First-principles data

the reaction Ru(EtCp)2(g) + 37/2 O2(g) → Ru(s) + 14 CO2(g) + 9 H2O(g)
functional: ωB97M-V with measured sublimation enthalpies
remark: this method missed its lab check
reaction enthalpy at 298 K: -79.12 eV

the reaction Rh(CH2CHCH2)(CO)2(g) + 1/4 O2(g) → Rh(s) + 5/6 CH3CHCH2(g) + 5/2 CO(g)
functional: CCSD(T) with measured sublimation enthalpies
reaction enthalpy at 298 K: -0.69 eV

deposition of MoSi2(s) from MoBr4(g) and 2 Si2H6(g), releasing 2 SiBr2(g) and 6 H2(g)
functional: CCSD(T) with measured sublimation enthalpies and rev-vdW-DF2's formation energy of the solid
reaction enthalpy at 298 K: -2.51 eV

reaction IrF6(g) + B2H6(g) → Ir(s) + 2 BF3(g) + 3 H2(g)
functional: CCSD(T) with measured sublimation enthalpies
reaction enthalpy at 298 K: -14.66 eV

MoOCl3(g) + 3/2 H2O(g) → Mo(s) + 5/4 O2(g) + 3 HCl(g)
functional: ωB97M(2) with measured sublimation enthalpies
remark: the same calculation in ωB97M-V missed its lab check
reaction enthalpy at 298 K: 5.85 eV

reaction 2 Ni(EtCp)2(g) + 3 Al(CH3)3(g) → Ni2Al3(s) + 4 cyclo[C(CHCH3)CHCHCHCH](g) + 9/2 C2H4(g) + 13/2 H2(g)
functional: ωB97M(2) with measured sublimation enthalpies and rev-vdW-DF2's formation energy of the solid
remark: the same calculation in ωB97M-V missed its lab check
reaction enthalpy at 298 K: 6.54 eV

the reaction Ni(tmeda)Cl2(g) + 2 SiH4(g) → NiSi(s) + tmeda(g) + SiCl2(g) + 4 H2(g), tmeda: tetramethylethylenediamine
functional: ωB97M(2) with measured sublimation enthalpies and rev-vdW-DF2's formation energy of the solid
remark: the same calculation in ωB97M-V missed its lab check
reaction enthalpy at 298 K: 0.22 eV

reaction NbI5(g) + 2 SiCl4(g) + 13/2 H2(g) → NbSi2(s) + 8 HCl(g) + 5 HI(g)
functional: CCSD(T) with measured sublimation enthalpies and rev-vdW-DF2's formation energy of the solid
reaction enthalpy at 298 K: 6.53 eV

the reaction 3 Al(CH3)3(g) + TiI4(g) → Al3Ti(s) + 5/2 C2H6(g) + 4 CH3I(g)
functional: ωB97M(2) with measured sublimation enthalpies and rev-vdW-DF2's formation energy of the solid
remark: the same calculation in ωB97M-V missed its lab check
reaction enthalpy at 298 K: 1.84 eV

reaction 7/2 [AlH(CH3)2]2(g) + 1/3 [CuCl]3(g) → CuAl2(s) + 4 Al(CH3)3(g) + Al(CH3)2Cl(g) + 7/2 H2(g)
functional: ωB97M-V with measured sublimation enthalpies and rev-vdW-DF2's formation energy of the solid
remark: this method missed its lab check
reaction enthalpy at 298 K: 0.43 eV

reaction Ti(N(CH3)2)4(g) + 2 SiH2I2(g) → TiSi2(s) + 4 CH3NCH2(g) + 2 H2(g) + 4 HI(g)
functional: CCSD(T) with measured sublimation enthalpies and rev-vdW-DF2's formation energy of the solid
reaction enthalpy at 298 K: 6.28 eV

the reaction Ti(N(CH3)2)3Cp(g) + 1/2 [AlCl3]2(g) + 7/2 H2(g) → TiAl(s) + CpH(g) + 3 HN(CH3)2(g) + 3 HCl(g)
functional: ωB97M-V with measured sublimation enthalpies and rev-vdW-DF2's formation energy of the solid
remark: this method missed its lab check
reaction enthalpy at 298 K: 4.57 eV

reaction Ni(tmeda)Cl2(g) + 6 SiH3Cl(g) → NiSi2(s) + tmeda(g) + 4 SiCl2(g) + 9 H2(g), tmeda: tetramethylethylenediamine
functional: CCSD(T) with measured sublimation enthalpies and rev-vdW-DF2's formation energy of the solid
reaction enthalpy at 298 K: 4.25 eV

reaction 3 IrF6(g) + 35/4 SiH4(g) → Ir3Si5(s) + 15/4 SiF4(g) + 16 H2(g) + 3 HF(g)
functional: CCSD(T) with measured sublimation enthalpies and rev-vdW-DF2's formation energy of the solid
reaction enthalpy at 298 K: -50.54 eV

reaction [RuF5]2(g) + 11/2 SiH4(g) → Ru2Si3(s) + 5/2 SiF4(g) + 11 H2(g)
functional: ωB97M(2) with measured sublimation enthalpies and rev-vdW-DF2's formation energy of the solid
remark: the same calculation in ωB97M-V missed its lab check
reaction enthalpy at 298 K: -25.91 eV

reaction 9 Cu(dmap)2(g) + 22 Al(CH3)3(g) → Cu9Al4(s) + 18 Al(dmap)(CH3)2(g) + 30 CH3(g), dmap: 1-dimethylamino-2-propoxide
functional: ωB97M(2) with measured sublimation enthalpies and rev-vdW-DF2's formation energy of the solid
remark: the same calculation in ωB97M-V missed its lab check
reaction enthalpy at 298 K: 6.73 eV

reaction 3 Rh(acac)(CO)2(g) + 4 SiH3N(CH3)2(g) → Rh3Si4(s) + 4 CH3NCH2(g) + 3 CH3CCH(g) + 3 CH2CO(g) + 6 CO(g) + 13/2 H2(g) + 3 H2O(g), acac: acetylacetonate
functional: ωB97M-V with measured sublimation enthalpies and rev-vdW-DF2's formation energy of the solid
remark: this method missed its lab check
reaction enthalpy at 298 K: 9.08 eV

the reaction Rh(CH2CHCH2)(CO)2(g) + 2 Al(CH3)2Cl(g) → RhAl(s) + Al(CH3)Cl2(g) + CH3CHCH2(g) + 3/2 C2H2(g) + 2 CO(g) + 5/2 H2(g)
functional: ωB97M(2) with measured sublimation enthalpies and rev-vdW-DF2's formation energy of the solid
remark: the same calculation in ωB97M-V missed its lab check
reaction enthalpy at 298 K: 2.60 eV

gas-to-solid reaction forming one WSi2(s) from W(CO)6(g) and 4 SiH3Cl(g), with 2 SiCl2(g), 6 CO(g) and 6 H2(g) as by-products
functional: ωB97M-V with measured sublimation enthalpies and rev-vdW-DF2's formation energy of the solid
remark: this method missed its lab check
reaction enthalpy at 298 K: 3.75 eV

the reaction IrH(PF3)4(g) + 5/2 [Al(N(CH3)2)3]2(g) → IrAl(s) + 4 AlF3(g) + 15 CH3NCH2(g) + 2 H2(g) + 4 PH3(g)
functional: ωB97M(2) with measured sublimation enthalpies and rev-vdW-DF2's formation energy of the solid
remark: the same calculation in ωB97M-V missed its lab check
reaction enthalpy at 298 K: 17.79 eV

reaction 2 Ni(CH2CHCH2)Cp(g) + SiH4(g) → Ni2Si(s) + 2 CpH(g) + 2 CH3CHCH2(g)
functional: CCSD(T) with measured sublimation enthalpies and rev-vdW-DF2's formation energy of the solid
reaction enthalpy at 298 K: -2.89 eV

reaction 5 Al(CH3CH(CH2)CH3)3(g) + 2 Co(CO)3(NO)(g) → Co2Al5(s) + 15 CH3C(CH2)CH3(g) + 6 CO(g) + 15/2 H2(g) + 2 NO(g)
functional: ωB97M-V with measured sublimation enthalpies and rev-vdW-DF2's formation energy of the solid
remark: this method missed its lab check
reaction enthalpy at 298 K: 8.26 eV

reaction Co(acac)2(g) + 2 SiH3N(CH3)2(g) → CoSi2(s) + 4 C2H2(g) + 2 HCN(g) + 4 CO(g) + 11 H2(g), acac: acetylacetonate
functional: ωB97M(2) with measured sublimation enthalpies and rev-vdW-DF2's formation energy of the solid
remark: the same calculation in ωB97M-V missed its lab check
reaction enthalpy at 298 K: 15.39 eV